PET-MAD-S 1.6+D3(BJ) (machine-learned potential) predicts that CdZnF4 (cadmium zinc fluoride) (space group Cmmm, orthorhombic) (at 9 GPa) (remark: without LO-TO splitting) has a highest optical phonon frequency at Γ of 573 cm⁻¹.
PET-OMat-S (machine-learned potential) predicts that Y3ScMg4 intermetallic (space group Im-3m, cubic) (remark: without LO-TO splitting) has a highest optical phonon frequency at Γ of 230 cm⁻¹.